DFT results

FeNF2 (space group C2/m)
functional: r²SCAN+U+rVV10 and HSE06
high-frequency dielectric constant ε∞: 1.94
ionic contribution to the dielectric constant: 1.53
refractive index (RI): 1.39
n_max − n_min: 0.107
below-bandgap Fresnel reflectance: 0.027
electronic dipole polarizability: 3.65 Å³ per formula unit

Cu3TaTeSe3 (space group #160)
functional: r²SCAN
low-frequency dielectric constant: 7

AgBSe2 (space group #122)
functional: r²SCAN
remark: signs depend on the cell's orientation
SHG coefficient d14: 25.3 pm/V

CoGa3 (space group P42/mnm)
functional: r²SCAN + SOC
remark: The undoped crystal's own electrons and holes change the coefficient by 10 μV/K or more up to 10²¹ per cm³ at 300 K, up to 10²¹ at 600 K and up to 10²¹ at 900 K, and the second set's often at heavier doping and lower temperature too. Those values, of which some even have their sign reversed, hang on the overlap, and on giving electrons and holes the same relaxation time
undoped Seebeck coefficient α at 300 K (scattering rate ∝ DOS): -19 μV/K
undoped Seebeck coefficient α at 600 K (scattering rate ∝ DOS): -34 μV/K
undoped Seebeck coefficient α at 900 K (scattering rate ∝ DOS): -40 μV/K

SrGe2O5 (space group #64), at 600 K
functional: r²SCAN
frequency at which the normalised accumulated lattice thermal conductivity for 100 nm crystallites reaches 50%: 111 cm-1
frequency at which the normalised accumulated lattice thermal conductivity for 100 nm crystallites reaches 90%: 545 cm-1

BaAu2S2 (space group #141)
functional: r²SCAN and r²SCAN+rVV10
low-frequency dielectric constant: 13

TaNiTe5 (space group Cmcm)
functional: r²SCAN + SOC
remark: The undoped crystal's own electrons and holes change the coefficient by 10 μV/K or more up to 10²¹ per cm³ at 300 K, up to 10²¹ at 600 K and up to 10²¹ at 900 K, and the second set's often at heavier doping and lower temperature too. Those values, of which some even have their sign reversed, hang on the overlap, and on giving electrons and holes the same relaxation time. r2SCAN can close a real gap. HSE06 gives these bands no gap
Sa (undoped, 300 K): 0 μV/K
Sa (undoped, 600 K): 2 μV/K
Sa (undoped, 900 K): 5 μV/K
thermoelectric power of the undoped crystal parallel to the b axis at 300 K: 14 μV/K
thermoelectric power of the undoped crystal parallel to the b axis at 600 K: 23 μV/K
thermoelectric power of the undoped crystal parallel to the b axis at 900 K: 31 μV/K

Y2Ge2O7 (space group #12), conduction electrons
functional: r²SCAN + SOC
Seebeck coefficient S at T = 900 K and doping concentration 1e+18 cm⁻³: -538 μV/K
Seebeck coefficient S at T = 900 K and doping concentration 1e+19 cm⁻³: -341 μV/K
Seebeck coefficient S at T = 900 K and doping concentration 1e+20 cm⁻³: -159 μV/K